Calculated properties

## Ni2CsTe2 (I4/mmm)
DFT (r2SCAN) results
maximum magnetic moment on an individual atom: 0.54 μB
magnetisation μ_0M: 0.00 T
unsigned degree of spin polarisation at E_F: 0.00 %
magnetic energy difference ΔE = E_other − E_FM (lowest-energy other order): -9 meV per magnetic atom

## MnNiMgF6 (P42nm)
r2SCAN+U results
remark: the magnetic order is undecided
maximum magnetic moment on an individual atom: 4.25 μB
magnetisation μ_0M: 0.00 T
magnetic energy difference ΔE = E_other − E_FM (lowest-energy other order): -11 meV per magnetic atom

## Ga3FeN4 (Pmm2)
DFT (r2SCAN) results
maximum magnetic moment on an individual atom: 3.47 μB
magnetisation μ_0M: 0.00 T
magnetic energy difference ΔE = E_other − E_FM (lowest-energy other order): -299 meV per magnetic atom

## OsFeO4 (I41md)
r2SCAN+U results
maximum magnetic moment on an individual atom: 3.90 μB
magnetisation μ_0M: 0.00 T
magnetic energy difference ΔE = E_other − E_FM (lowest-energy other order): -84 meV per magnetic atom

## GeTc2O6 (P-31m)
DFT (r2SCAN) results
maximum magnetic moment on an individual atom: 1.06 μB
magnetisation μ_0M: 0.00 T
magnetic energy difference ΔE = E_other − E_FM (lowest-energy other order): -57 meV per magnetic atom

## IrNiMg2O6 (P21/c)
DFT (r2SCAN) results
maximum magnetic moment on an individual atom: 1.22 μB
magnetisation μ_0M: 0.12 T
unsigned degree of spin polarisation at E_F: 99 %
magnetic energy difference ΔE = E_other − E_FM (lowest-energy other order): -73 meV per magnetic atom

## NbIn4 (Im-3m)
DFT (r2SCAN) results
remark: the magnetic order is undecided
maximum magnetic moment on an individual atom: 0.37 μB
magnetisation μ_0M: 0.00 T
unsigned degree of spin polarisation at E_F: 0.00 %
magnetic energy difference ΔE = E_other − E_FM (lowest-energy other order): -1 meV per magnetic atom

## AlCo8Mn4Si3 (Pm-3m)
DFT (r2SCAN) results
maximum magnetic moment on an individual atom: 3.06 μB
magnetisation μ_0M: 1.26 T
unsigned degree of spin polarisation at E_F: 99 %
magnetic energy difference ΔE = E_other − E_FM (lowest-energy other order): 60 meV per magnetic atom

## FeCoSi2 (P21)
DFT (r2SCAN) results
maximum magnetic moment on an individual atom: 0.74 μB
magnetisation μ_0M: 0.28 T
unsigned degree of spin polarisation at E_F: 43 %
magnetic energy difference ΔE = E_other − E_FM (lowest-energy other order): 24 meV per magnetic atom

## FeZnO2 (P-4m2)
PBE0 results
maximum magnetic moment on an individual atom: 3.29 μB
magnetisation μ_0M: 0.00 T
magnetic energy difference ΔE = E_other − E_FM (lowest-energy other order): -132 meV per magnetic atom

## Ga2NiMgCu4S8 (I-4m2)
DFT (r2SCAN) results
maximum magnetic moment on an individual atom: 1.21 μB
magnetisation μ_0M: 0.00 T
unsigned degree of spin polarisation at E_F: 0.00 %
magnetic energy difference ΔE = E_other − E_FM (lowest-energy other order): -28 meV per magnetic atom

## IrScBa2O6 (Fm-3m)
DFT (r2SCAN) results
maximum magnetic moment on an individual atom: 0.82 μB
magnetisation μ_0M: 0.17 T
unsigned degree of spin polarisation at E_F: 100 %
magnetic energy difference ΔE = E_other − E_FM (lowest-energy other order): 39 meV per magnetic atom

## Cr16O25 (P-3)
r2SCAN+U results
maximum magnetic moment on an individual atom: 2.42 μB
magnetisation μ_0M: 0.00 T
magnetic energy difference ΔE = E_other − E_FM (lowest-energy other order): -41 meV per magnetic atom

## AlCo4Fe5 (Amm2)
DFT (r2SCAN) results
maximum magnetic moment on an individual atom: 3.01 μB
magnetisation μ_0M: 2.01 T
unsigned degree of spin polarisation at E_F: 18 %
magnetic energy difference ΔE = E_other − E_FM (lowest-energy other order): 44 meV per magnetic atom

## FeV6Si (Pm-3)
DFT (r2SCAN) results
maximum magnetic moment on an individual atom: 1.51 μB
magnetisation μ_0M: 0.00 T
unsigned degree of spin polarisation at E_F: 0.00 %
magnetic energy difference ΔE = E_other − E_FM (lowest-energy other order): -5 meV per magnetic atom

## Mg3CuO4 (I4/mmm)
r2SCAN+U results
maximum magnetic moment on an individual atom: 0.63 μB
magnetisation μ_0M: 0.00 T
magnetic energy difference ΔE = E_other − E_FM (lowest-energy other order): -122 meV per magnetic atom

## Pt3Ti5 (P63/mcm)
DFT (r2SCAN) results
maximum magnetic moment on an individual atom: 0.24 μB
magnetisation μ_0M: 0.00 T
unsigned degree of spin polarisation at E_F: 0.00 %
magnetic energy difference ΔE = E_other − E_FM (lowest-energy other order): -4 meV per magnetic atom

## Sn4Cu2Fe6Ho3 (P63mc)
DFT (PBEsol) results
remark: 4f moments left out
maximum magnetic moment on an individual atom: 2.09 μB
magnetisation μ_0M: 0.00 T
unsigned degree of spin polarisation at E_F: 0.00 %
magnetic energy difference ΔE = E_other − E_FM (lowest-energy other order): -7 meV per magnetic atom

## Zn2Ti4O (C2/m)
DFT (r2SCAN) results
maximum magnetic moment on an individual atom: 0.42 μB
magnetisation μ_0M: 0.00 T
unsigned degree of spin polarisation at E_F: 0.00 %
magnetic energy difference ΔE = E_other − E_FM (lowest-energy other order): -12 meV per magnetic atom

## Cu2Y2O5 (P-62m)
r2SCAN+U results
maximum magnetic moment on an individual atom: 0.66 μB
magnetisation μ_0M: 0.00 T
magnetic energy difference ΔE = E_other − E_FM (lowest-energy other order): -25.6 meV per magnetic atom

## Ni3GeO6 (R3)
r2SCAN+U results
maximum magnetic moment on an individual atom: 1.66 μB
magnetisation μ_0M: 0.50 T
magnetic energy difference ΔE = E_other − E_FM (lowest-energy other order): 2 meV per magnetic atom

## RuMgGdB6 (Pbam)
DFT (r2SCAN) results
remark: the magnetic order is undecided
maximum magnetic moment on an individual atom: 6.95 μB
magnetisation μ_0M: 0.91 T
magnetic energy difference ΔE = E_other − E_FM (lowest-energy other order): 0.0 meV per magnetic atom

## vanadium monosulfide (P63/mmc)
DFT (r2SCAN) results
maximum magnetic moment on an individual atom: 2.22 μB
magnetisation μ_0M: 0.00 T
magnetic energy difference ΔE = E_other − E_FM (lowest-energy other order): -352 meV per magnetic atom

## NdCrB2O6 (R-3)
DFT (r2SCAN) results
remark: 4f moments left out
maximum magnetic moment on an individual atom: 2.45 μB
magnetisation μ_0M: 0.00 T
magnetic energy difference ΔE = E_other − E_FM (lowest-energy other order): -1 meV per magnetic atom

## Ni2FeCrB4 (Pmm2)
DFT (r2SCAN) results
maximum magnetic moment on an individual atom: 1.96 μB
magnetisation μ_0M: 0.00 T
unsigned degree of spin polarisation at E_F: 0.00 %
magnetic energy difference ΔE = E_other − E_FM (lowest-energy other order): -43 meV per magnetic atom

## AgFeV2O7 (P-1)
r2SCAN+U results
maximum magnetic moment on an individual atom: 3.98 μB
magnetisation μ_0M: 0.00 T
magnetic energy difference ΔE = E_other − E_FM (lowest-energy other order): -4 meV per magnetic atom

## SnMo2O6 (P21/c)
r2SCAN+U results
maximum magnetic moment on an individual atom: 1.16 μB
magnetisation μ_0M: 0.44 T
magnetic energy difference ΔE = E_other − E_FM (lowest-energy other order): 7 meV per magnetic atom

## Ni2Te3O8 (P1)
r2SCAN+U results
maximum magnetic moment on an individual atom: 1.70 μB
magnetisation μ_0M: 0.00 T
magnetic energy difference ΔE = E_other − E_FM (lowest-energy other order): -8.3 meV per magnetic atom

## VNb3O5 (P21/m)
r2SCAN+U results
maximum magnetic moment on an individual atom: 2.06 μB
magnetisation μ_0M: 0.00 T
unsigned degree of spin polarisation at E_F: 0.00 %
magnetic energy difference ΔE = E_other − E_FM (lowest-energy other order): -138 meV per magnetic atom

## Mn3WB4 (Cmc21)
DFT (r2SCAN) results
maximum magnetic moment on an individual atom: 2.53 μB
magnetisation μ_0M: 1.16 T
unsigned degree of spin polarisation at E_F: 33 %
magnetic energy difference ΔE = E_other − E_FM (lowest-energy other order): 37 meV per magnetic atom

## RhIrO4 (Cmmm)
DFT (r2SCAN) results
maximum magnetic moment on an individual atom: 0.18 μB
magnetisation μ_0M: 0.00 T
unsigned degree of spin polarisation at E_F: 0.00 %
magnetic energy difference ΔE = E_other − E_FM (lowest-energy other order): -6 meV per magnetic atom

## full-Heusler MnCo2Si
DFT (r2SCAN) results
maximum magnetic moment on an individual atom: 3.09 μB
magnetisation μ_0M: 1.33 T
unsigned degree of spin polarisation at E_F: 100 %
magnetic energy difference ΔE = E_other − E_FM (lowest-energy other order): 179 meV per magnetic atom
measured: ordered moment = 3.6 μB (L21, for Mn), saturation magnetisation = 1.27 T (full Heusler)